Calculated properties

Task: estimate the r2SCAN+rVV10 and r2SCAN result for AgClO4Pb4 in P4/n.
Answer: Raman shift of the strongest line 150 cm⁻¹, percentage of the total Raman spectral area in the strongest line 46, absolute Raman scattering efficiency of the strongest line 1300 ×10⁻⁹ per cm per sr, Raman scattering efficiency dS/dΩ summed over all modes 2900 ×10⁻⁹ per cm per sr and ⟨ε∞⟩ 5.33

Task: estimate the r²SCAN result for CaGeO12S3 in R3c.
Answer: electron polaron coupling constant α 2.32, electron-polaron binding energy Eb 167 meV, polaron mass for electrons 0.71 mₑ, valence-band Fröhlich constant 9.76 and mean energy of the longitudinal polar phonons 70 meV

Q: What does r²SCAN give for CN2O2Y2 in P-3m1?
A: The Raman shift of the strongest line is 222 cm⁻¹, the percentage of the total Raman spectral area in the strongest line is 49, the absolute Raman scattering efficiency of the strongest line is 340 ×10⁻⁹ per cm per sr, the Raman scattering efficiency dS/dΩ summed over all modes is 690 ×10⁻⁹ per cm per sr and the ⟨ε∞⟩ is 3.80.

Q: What does HSE06+SOC give for n-type conduction in cubic RuTe2?
A: The Seebeck coefficient α for a doping density of 1e+18/cm³ at 900 K is -273 μV K⁻¹, the Seebeck coefficient α for a doping density of 1e+19/cm³ at 900 K is -278 μV K⁻¹ and the Seebeck coefficient α for a doping density of 1e+20/cm³ at 900 K is -120 μV K⁻¹.

Task: estimate the r²SCAN result for cubic O3PbZr in Pm-3m (remark: has imaginary modes; without LO-TO splitting).
Answer: highest-frequency Γ mode without LO–TO splitting 546 cm⁻¹

Q: What does HSE06+SOC give for AuGeY in P6_3mc?
A: The thermopower of the undoped material at room temperature assuming DOS-proportional scattering is 113 μV K⁻¹, the thermopower of the undoped material at 600 K assuming DOS-proportional scattering is 67 μV K⁻¹ and the thermopower of the undoped material at 900 K assuming DOS-proportional scattering is 46 μV K⁻¹.

Q: What does HSE06+SOC give for n-type conduction in AlGeSe in R-3m?
A: The Seebeck coefficient α for a doping density of 1e+18/cm³ at 900 K is -687 μV K⁻¹, the Seebeck coefficient α for a doping density of 1e+19/cm³ at 900 K is -492 μV K⁻¹, the Seebeck coefficient α for a doping density of 1e+20/cm³ at 900 K is -296 μV K⁻¹ and the Seebeck coefficient α for a doping density of 1e+21/cm³ at 900 K is -124 μV K⁻¹.

Q: What does HSE06+SOC give for n-type conduction in F2Zn in Pbcn?
A: The maximum power factor divided by relaxation time at room temperature is 2.8 ×10¹⁰ W/(m K² s), the maximum power factor divided by relaxation time at 600 K is 7.9 ×10¹⁰ W/(m K² s) and the maximum power factor divided by relaxation time at 900 K is 14 ×10¹⁰ W/(m K² s).

Q: What does r²SCAN give for BBr2KO3Zn2 in R32 (remark: without LO-TO splitting)?
A: The highest-frequency Γ mode without LO–TO splitting is 1263 cm⁻¹.

Q: What does HSE06+SOC give for electrons in Ag4SnP10 in R3m?
A: The Seebeck coefficient α for a doping density of 1e+18/cm³ at room temperature is -52 μV K⁻¹, the Seebeck coefficient α for a doping density of 1e+19/cm³ at room temperature is -97 μV K⁻¹ and the Seebeck coefficient α for a doping density of 1e+20/cm³ at room temperature is -28 μV K⁻¹.

Q: What does r²SCAN give for MgAg2Zn in Fm-3m?
A: The electron-phonon coupling parameter λep is 0.32, the percentage of the electron-phonon coupling constant λ from the three lowest branches is 44 %, the superconducting transition temperature is 0.00 K, the anisotropic superconducting transition temperature is 0.00 K, the phonon-enhanced Sommerfeld coefficient is 3.1 mJ/(K² mol of formula units) and the DOS at EF summed over both spin channels is 0.25 per eV per atom.

Q: What does HSE06+SOC give for n-type conduction in AgBiP2S6 in P-1?
A: The Seebeck coefficient α for a doping density of 1e+18/cm³ at 600 K is -519 μV K⁻¹, the Seebeck coefficient α for a doping density of 1e+19/cm³ at 600 K is -323 μV K⁻¹, the Seebeck coefficient α for a doping density of 1e+20/cm³ at 600 K is -147 μV K⁻¹ and the Seebeck coefficient α for a doping density of 1e+21/cm³ at 600 K is -33 μV K⁻¹.